First-principles data

[HSE06 on r²SCAN geometries] amorphous gallium zinc oxide with an atomic Ga:Zn ratio of 1:1, O atom (bonded to 1 Ga and 2 Zn; 3.94 Å from the defect) at an O vacancy holding one H (charge -1; as H on metal; the missing O was bonded to 2 Ga and 1 Zn; nearest metals Zn at 1.7 Å, Ga at 1.9 Å, Zn at 2.5 Å, Zn at 3.0 Å and Ga at 3.1 Å) (remark: such values missed their lab check; a learned potential made the glass; metals trap two of the electrons; includes a lasting rearrangement of the glass): C_Q(¹⁷O) = 4.96 MHz
[HSE06 (partly with r²SCAN force constants) + T-matrix and Boltzmann transport] beta-gallium sesquioxide (#12), substitutional Se impurity at the O site (Se_O), threefold O site, two Ga_oct neighbors, charge +2, off-center Se, free-carrier scattering neglected, 1e20 cm⁻³ defects (remark: the same calculation in r2SCAN missed its lab check on dopants that give free carriers; the longest shear waves are probably too slow): mean phonon-defect scattering rate at 1 THz (mass perturbation only) = 0.067 ns⁻¹
[ωB97M-V/C-PCM//B3LYP-D4] the aqueous cleavage of the Si-N bond of Si(OH)3-NHSiH3 (a cluster model of silicon nitride) by F⁻, 6 further explicit waters, etchant at 1 mol/L, associative path (remark: this method missed its lab check; ωB97M-V's Si-N barriers are far below those from measured etch rates): activation free energy at 25 °C (largest rise from the reactants or any earlier minimum) = 47.2 kJ/mol, log10 k (Eyring, per bond, k in s⁻¹, 25 °C, 1 M etchant) = 4.5
[HSE06] oxygen vacancy (V_O) in the vicinity of the SiO2/Si(111) interface, interface 1, depth 0.6 Å into a-SiO2, 2 silicon neighbors (remark: one site in one model; one charge is only metastable; this method missed its lab check; includes rebonding): mass-weighted displacement ΔQ between charge states +2 and 0 = 11.8 amu^½ Å
[harmonic transition-state theory on RPBE//rev-vdW-DF2] the reaction CH3C(C)CH2* → CH3C(C)CH* + H* on Si-terminated Mo5Si3(110): log10 of the forward rate coefficient in s⁻¹ at 200 °C = 3.0, log10 of the forward rate coefficient in s⁻¹ at 300 °C = 4.9, log10 of the forward rate coefficient in s⁻¹ at 400 °C = 6.3, log10(k_rev/s⁻¹) at 300 °C, per site at unit coverages = 5.1
[RPBE//rev-vdW-DF2] MoSi2(110) surface step CH3NH2(a) → CH2NH2(a) + H(a) (tetragonal phase, Mo/Si-terminated): intrinsic activation energy of the surface step, from the adsorbed reactant = 1.63 eV, transition-state energy referenced to the vapor-phase reactant = 0.93 eV
[r²SCAN ΔSCF on r²SCAN+rVV10 geometries] F-terminated amorphous HfO2 (6.7 F nm⁻²), surface Hf atom (bonded to 3 O, 3 F and H, and to C and Zn of the adsorbate; 2.6 Å below the adsorbate-free surface's top heavy atom) beside intact adsorbed ZnEt2, surface coverage 0.84 nm⁻² (remark: its lab check passed, but had no case like this; one small patch, and a learned potential made the glass; the surface is metastable, as it has a lower form; a bond of the surface opens; less sure for a transition metal in a compound): Hf 4f7/2 binding energy shift relative to the substrate peak = 0.57 eV, initial-state term of ΔE_B(Hf 4f7/2) relative to the substrate line = 0.50 eV, final-state (screening) contribution to the Hf 4f7/2 binding energy shift from the substrate line = 0.07 eV
[optB88-vdW//rev-vdW-DF2] dissociation of adsorbed CHNH2 into adsorbed CNH2 and H on the Co/Si-terminated CoSi2(110) surface (remark: the same calculation in rev-vdW-DF2 missed its lab check): intrinsic activation energy of the surface step, from the adsorbed reactant = 0.99 eV